Simulation summary

N2H4* → 2 NH2* on Cl-precovered Mo(321) (7.2 Cl/nm²), 1.11 nm² cell
functional: r2SCAN+rVV10//rev-vdW-DF2
remark: the same calculation in rev-vdW-DF2 missed its lab check on clean surfaces' barriers
barrier height from the adsorbed reactant to the transition state: 0.64 eV
Ea,rev (from separately adsorbed products): 3.54 eV
ETS(covered) − ETS(clean), both relative to the gas phase: 0.54 eV

initially bare α-MoO3(010), after adsorbing 7.0 HF per nm², 1.29 nm² cell
functional: r2SCAN+rVV10
remark: a rebuilt layer, which a real surface needn't reach; the slab may be too thin
valence band maximum of the slab's upper half relative to vacuum: -8.76 eV
lowest empty level of the top half of the slab, measured from vacuum: -6.10 eV

one Zn adatom on the H-saturated 4H-SiC(0001) surface, a single H on each topmost Si atom
functional: HSE06//r2SCAN+rVV10
remark: the same calculation in r2SCAN+rVV10 missed its lab check on barriers; a barrier under about 0.01 eV isn't resolved
ΔE_hop, easy direction: 0.003 eV

cubic diamond (C), B_C-N_C, charge -1, spin 1/2, about Cs symmetry, nucleus: B with 1 N at 1.52 Å and 3 C at 1.57 to 1.59 Å, part of the defect, 2.73 Å from the atom with the most spin
functional: r2SCAN on HSE06 geometries
remark: in a test radical the isotropic part was over 25% off the all-electron value
¹¹B isotropic HFCC: -3.11 MHz
¹¹B anisotropic hyperfine constant b (A∥ = a + 2b): 1.35 MHz

breaking of the Si-N bond by F⁻(aq) in silicon nitride modeled as the cluster SiF3-N(SiH3)2, 1 further explicit water, etchant at 1 mol/L, associative path
functional: PBE0-D3(BJ)/SMD//B3LYP-D4
remark: this method missed its lab check; with so few waters the separated reactants lie too high, so the etchant seems too reactive
G_rel of the reactant complex (RC) at 25 °C, with the infinitely separated reactants set to zero: 31.3 kJ mol⁻¹
relative Gibbs energy of intermediate 1 (adduct, 25 °C, separated reactants = 0): -70.0 kJ mol⁻¹
relative free energy of TS2 at 25 °C (Si-O bond formation, separated reactants taken as zero): -35.9 kJ mol⁻¹
relative free energy at 25 °C of the adduct formed as the second intermediate, with the sum of the isolated reactants set to zero: -35.2 kJ mol⁻¹
ΔG(separated reactants → H-transfer TS3) at 25 °C: -0.3 kJ mol⁻¹
Int3 adduct free energy vs. free reactants (25 °C): -53.7 kJ mol⁻¹

amorphous oxide of In and Zn in the atomic ratio 5:1, O atom (bonded to 3 In and 1 Zn; 2.31 Å from the defect) at interstitial H (charge -1; as H on metal; nearest metals In at 1.8 Å, In at 2.2 Å, In at 2.8 Å, In at 3.0 Å and In at 3.3 Å)
functional: LAK on r2SCAN geometries
remark: such values missed their lab check; a learned potential made the glass; the structure isn't a minimum in HSE06; usually not the lowest form at this charge
¹⁷O quadrupole coupling constant (C_Q): 4.21 MHz

V2AlC in P63/mmc, Ni migration by the vacancy mechanism, on Al's site, paired with a vacancy of Al
functional: r²SCAN
remark: not checked against measurements
Eb(solute–vacancy), with Eb > 0 for attraction: -0.12 eV

reconstructed clean β-Si3N4(0001), one impact of a neutral 35 eV Ar atom, incident along the normal, aimed at a point 0.1 Å from the middle of the widest gap between the top atoms, on a line that passes 0.24 Å from N 1.7 Å below the top and 1.54 Å from Si 1.9 Å below the top, slab at 0 K, depths below the host's highest atom, negative above it
functional: r2SCAN molecular dynamics
remark: one trajectory, not a mean
kinetic energy carried by the projectile 1 fs into the trajectory: 35.02 eV
kinetic energy carried by the projectile 6 fs into the trajectory: 34.70 eV
kinetic energy carried by the projectile 11.1 fs into the trajectory: 32.27 eV
kinetic energy carried by the projectile 16.6 fs into the trajectory: 21.17 eV
kinetic energy carried by the projectile 17.9 fs into the trajectory: 17.76 eV
kinetic energy carried by the projectile 25.7 fs into the trajectory: 5.00 eV

4H-SiC (P63mc) with Mg on 1.56% of the C sites (7.6×10²⁰ cm⁻³), periodic array of neutral dopants, site beside 4 Si (hexagonal), at the undoped r2SCAN lattice, site symmetry m, no spin-orbit coupling
functional: HSE06 on r2SCAN geometries
remark: not checked against measurements; another form is close in energy, and other methods may prefer it; other states lie between the host-like edges
calculated ΔEg on doping (host-like band edges): 0.186 eV
calculated gap between occupied and unoccupied bands of the doped supercell at the sampled k-points: 0.930 eV

orthorhombic Mo2C in Pbcn, Mn_i
functional: r²SCAN
remark: not checked against measurements
solution energy of Mn relative to bulk Mn: 4.10 eV

gaseous Mo(EtCp)(CO)2(NO), name: dicarbonyl(ethylcyclopentadienyl)(nitrosyl)molybdenum
functional: binary-encounter-Bethe (BEB) theory on G0W0 levels//ωB97X-D3(BJ)
remark: not checked against measurements
total cross section for ionization by electron impact at 8 eV: 0.0641 Å²
total cross section for ionization by electron impact at 10 eV: 1.09 Å²
total cross section for ionization by electron impact at 12 eV: 2.60 Å²
total cross section for ionization by electron impact at 15 eV: 5.30 Å²
total cross section for ionization by electron impact at 20 eV: 11.9 Å²
total cross section for ionization by electron impact at 30 eV: 21.8 Å²

the reaction Si3H8* → SiH3SiH2* + SiH3* on Ni/Si-terminated NiSi(111) precovered with 1.9 dmap per nm², 1.54 nm² cell, dmap: 1-dimethylamino-2-propoxide
functional: harmonic transition-state theory on optB88-vdW//rev-vdW-DF2
remark: the same calculation in rev-vdW-DF2 missed its lab check on clean surfaces' barriers; an adsorbed state may be short-lived; it may split as it lands; the layer has a lower arrangement that the search missed; getting through the layer probably has a higher barrier; only an estimate, as no saddle converged
log10 k_fwd (s⁻¹) at 200 °C: 1.1
log10 k_fwd (s⁻¹) at 300 °C: 2.7
log10 k_fwd (s⁻¹) at 400 °C: 3.8

InN (P63mc) with Ge on 1.39% of the In sites (4.5×10²⁰ cm⁻³), periodic array of neutral dopants, at the undoped r2SCAN lattice, no spin-orbit coupling
functional: r²SCAN
remark: the same calculation in HSE06 missed its lab check
EF relative to the VB edge: 1.308 eV
increase in the optical absorption threshold energy: 1.344 eV
optical m* for n-type carriers: 0.335 m0
plasma energy Ep without background dielectric screening: 1.35 eV

trigonal V2N in P-31m, O_i, most stable site, O taken from O2 gas
functional: PBEsol on rescaled r2SCAN geometries
remark: not checked against measurements
solution energy without ZPE correction: -2.38 eV
solution energy including r2SCAN zero-point energy: -2.34 eV

alpha-quartz GeO2 in P3121, interstitial Pd, with the pure elements as reservoirs
functional: HSE
remark: a lower state may be missing; a hybrid suits this metal reservoir poorly; not checked against measurements
formation energy ΔEf with the Fermi level at the center of the bandgap: 1.49 eV
ground-state defect charge for EF − EV = Eg/2: 1 e
E_f(q = +3, EF = E_VBM): -3.52 eV
E_f(q = +2, EF = E_VBM): -2.80 eV
E_f(q = +1, EF = E_VBM): -1.30 eV
E_f(q = 0, EF = E_VBM): 2.92 eV

thermal atomic layer deposition of ruthenium from (p-cymene)(1,3-cyclohexadiene)ruthenium and CH3OH on the Ru(10-11) surface, doses: 10 Pa for 2 s then 100 Pa for 10 s, with 5 s purges, chd: 1,3-cyclohexadiene, cymene: p-cymene
functional: a mean-field microkinetic model on rev-vdW-DF2 (worse than guessing on published processes)
remark: this model missed its lab check; the model has no sink for the precursor's carbon, so any that stays limits growth; no growth of Ru, with solid C favoured; that may be false, as this functional puts deposition too far uphill
net Ru atom uptake per ALD cycle at 100 °C: 0.00 atoms/nm²
net Ru atom uptake per ALD cycle at 200 °C: 0.00 atoms/nm²
net Ru atom uptake per ALD cycle at 300 °C: 0.00 atoms/nm²